First-principles data

CsMgIrCl6 [P312] by DFT (r2SCAN) (remark: doubtful) => harmonic mean of the directional hole effective masses 3.690 m₀
Lu2Pt3PdGa2 [P3m1] by DFT (PBEsol) => average DOS within approximately ±0.2 eV of the Fermi level 0.526 states/eV per atom
Pt2BiN3 [P21] by DFT-LDA (remark: doubtful: it includes the strain energy of another functional's geometry) => heat of formation 0.35 eV atom⁻¹
B3AlP3As [Pmm2] by hybrid DFT (HSE06) => calculated energy gap 0.76 eV
Sn2WMoSe8 [P3m1] by BEEF-vdW => average DOS within approximately ±0.4 eV of the Fermi level 0.280 states/eV per atom
IrCu5 [P4/mmm] by hybrid DFT (HSE06) => heat of formation 0.10 eV atom⁻¹
Pb2SeTe, sheet by DFT (r2SCAN) (remark: doubtful) => harmonic mean of the directional hole effective masses 0.155 m₀
NiGaGe2O6 [R3] by CHGNet 0.3.0 (machine-learned potential) => second-order elastic constant C44 37.02 GPa, Poisson's ratio ν_H in the Hill approximation 0.355, speed of sound (longitudinal, polycrystalline) 6.033 km s⁻¹, shear sound speed (polycrystalline) 2.857 km s⁻¹, θ_D from elastic constants 437.6 K
GaB4As3PSb [P1] by hybrid DFT (HSE06) => calculated E_g^dir 2.380 eV
YAgAl [Imm2] by HSE12s => average volume per atom 21.8 A^3/atom
Sn4Ge2STe5 [P3m1] by MACE-MPA-0 (machine-learned potential) => bulk elastic modulus 22 GPa
Hf2Ti2SnS10 [C2/m], under an applied pressure of 2 GPa by HSE06+D3(BJ) => calculated E_g^dir 1.268 eV
B5N3As2 [Cm] by SOGGA => average DOS within approximately ±0.2 eV of the Fermi level 0.056 states/eV per atom
K2CrSe2 [Ibam] by DFT-LDA (remark: not the ground state) => magnetization M 0.80 μB/atom
CsGeF3 [R3c] by DFT (r2SCAN) => average volume per atom 21.5 A^3/atom
MoTiTe4 [P-6m2] by rev-vdW-DF2 => heat of formation -0.42 eV atom⁻¹